(101̄0)-oriented Sc₂Al surface (space group #194), 12.6 Å film | GGA-PBEsol | surface energy 1.56 J/m²
(110)-oriented rock-salt RbH surface, 10.5 Å film | PET-OMAD-S (machine-learned potential) | surface energy 0.26 J/m²
InGaAlAs3 (space group P3m1), (11-20) surface, 4.1 Å film | GGA-PBEsol | surface energy 0.54 J/m²
B2 KCl (space group Pm-3m), (110) surface, 16.3 Å film | MS2 (remark: doubtful: it includes the strain energy of another functional's geometry) | surface energy 0.22 J/m²; vs lab value: KCl (Fm-3m): surface energy = 0.11 J/m² (298 K)
(112̄0)-oriented SiC surface (space group #166), 9.3 Å film | DFT-LDA (remark: doubtful: it includes the strain energy of another functional's geometry) | surface energy 2.70 J/m²; vs lab value: SiC (phase not stated): mean surface energy = 2.8 J/m² (ceramic)
(112̄0)-oriented TaSiC₂ surface (space group #156), 8.0 Å film | GGA-PBEsol | surface energy 2.22 J/m²
(100)-oriented Al₃P₂As surface (space group #31), 3.9 Å film | DFT-LDA | surface energy 0.86 J/m²
wurtzite BeTe (space group P63mc), (11-20) surface, 4.0 Å film | GGA-PBEsol (remark: doubtful: it includes the strain energy of another functional's geometry) | surface energy 0.41 J/m²
(110)-oriented fcc Rh surface, 8.0 Å film | GGA-PBE (remark: doubtful: it includes the strain energy of another functional's geometry) | surface energy 2.42 J/m²
(101)-oriented L10 NiFe surface, 12.3 Å film | GGA-PBE | surface energy 2.14 J/m²
(112̄0)-oriented In₂Al₃As₅ surface (space group #160), 4.1 Å film | GGA-PBEsol | surface energy 0.55 J/m²
TiGeSi (space group F222), (110) surface, 4.3 Å film | PET-OMAD-S (machine-learned potential) | surface energy 1.97 J/m²
(101̄1)-oriented Ag₄Al surface (space group #166), 10.0 Å film | MACE-MPA-0 (machine-learned potential) | surface energy 0.80 J/m²
(112̄0)-oriented Cd₄SeTe₃ surface (space group #160), 11.5 Å film | PET-MAD-S 1.6 (machine-learned potential) | surface energy 0.28 J/m²
(010)-oriented In₂AlPAs₂ surface (space group #8), 6.3 Å film | GGA-PBE | surface energy 0.60 J/m²
(100)-oriented tetragonal HfO₂ surface, 9.0 Å film | GGA-PBE | surface energy 1.44 J/m²
(112̄0)-oriented Mg₄GaBi surface (space group #166), 9.3 Å film | PET-MAD-S 1.6 (machine-learned potential) | surface energy 0.67 J/m²
In5P2AsSb2 (space group Cm), (010) surface, 8.7 Å film | r2SCAN+D3(BJ)-ATM (remark: doubtful: it includes the strain energy of another functional's geometry) | surface energy 0.61 J/m²
(010)-oriented B₃AlP₂As₂ surface (space group #8), 8.5 Å film | DFT-LDA (remark: doubtful: it includes the strain energy of another functional's geometry) | surface energy 1.19 J/m²
(010)-oriented MgSn₂O₃ surface (space group #11), 6.0 Å film | DFT-LDA (remark: doubtful: it includes the strain energy of another functional's geometry) | surface energy 0.72 J/m²
(101̄0)-oriented HfN surface (space group #194), 8.2 Å film | AM05 (remark: doubtful: it includes the strain energy of another functional's geometry) | surface energy 2.47 J/m²
(112̄0)-oriented In₂CO surface (space group #187), 7.7 Å film | GGA-PBEsol | surface energy 0.81 J/m²
(110)-oriented ScAlN₂ surface (space group #123), 12.9 Å film | SevenNet-l3i5 (machine-learned potential) | surface energy 0.83 J/m²
(001)-oriented pyrite-type RhTe₂ surface, 12.9 Å film | rVV10 (remark: doubtful: it includes the strain energy of another functional's geometry) | surface energy 0.58 J/m²